Ir3Zn5 [Cmmm] was studied in DFT-r2SCAN, where its colour CIELAB (L*) equals 78, its colour CIELAB (a*) equals 0.00, its colour CIELAB (b*) equals 3 and its colour CIELAB (C*) equals 3.

Within DFT-r2SCAN, SrMg2Au4 [I4/mmm] is found to have a colour CIELAB (L*) of 85, a colour CIELAB (a*) of -3, a colour CIELAB (b*) of 2 and a colour CIELAB (C*) of 3.

CaMg6Ag6 [Immm] was studied in DFT-r2SCAN, where its colour CIELAB (L*) equals 94, its colour CIELAB (a*) equals -2, its colour CIELAB (b*) equals 8 and its colour CIELAB (C*) equals 8.

Within DFT-r2SCAN, Ti2Ta6W [P-3m1] is found to have a colour CIELAB (L*) of 73, a colour CIELAB (a*) of 8, a colour CIELAB (b*) of 0.00 and a colour CIELAB (C*) of 8.

Ta3Mn [Immm] was studied in DFT-r2SCAN, where its colour CIELAB (L*) equals 82, its colour CIELAB (a*) equals 0.00, its colour CIELAB (b*) equals 1 and its colour CIELAB (C*) equals 1.

Tl5Cu14Se10 [C2/m] was studied in DFT-r2SCAN, where its colour CIELAB (L*) equals 67, its colour CIELAB (a*) equals 0.00, its colour CIELAB (b*) equals 1 and its colour CIELAB (C*) equals 1.

Ti2TaPt5 [Ibam] was studied in DFT-r2SCAN, where its colour CIELAB (L*) equals 77, its colour CIELAB (a*) equals 1, its colour CIELAB (b*) equals -2 and its colour CIELAB (C*) equals 3.

Ag5ZnGa8 [I-4] was studied in DFT-r2SCAN, where its colour CIELAB (L*) equals 92, its colour CIELAB (a*) equals 0.00, its colour CIELAB (b*) equals 1 and its colour CIELAB (C*) equals 1.

Ni2Sb3As [Pm] was studied in DFT-r2SCAN, where its colour CIELAB (L*) equals 83, its colour CIELAB (a*) equals -1, its colour CIELAB (b*) equals 0.00 and its colour CIELAB (C*) equals 1.

TiFe2Ir [F-43m] was studied in DFT-r2SCAN, where its colour CIELAB (L*) equals 79, its colour CIELAB (a*) equals -2, its colour CIELAB (b*) equals 2 and its colour CIELAB (C*) equals 3.

Sr3Rh4Ge4 [I-43m] was studied in DFT-r2SCAN, where its colour CIELAB (L*) equals 71, its colour CIELAB (a*) equals 4, its colour CIELAB (b*) equals -4 and its colour CIELAB (C*) equals 6.

NiAsTe4 [P2/m] was studied in r²SCAN+rVV10, where its colour CIELAB (L*) equals 77, its colour CIELAB (a*) equals 0.00, its colour CIELAB (b*) equals -6 and its colour CIELAB (C*) equals 6.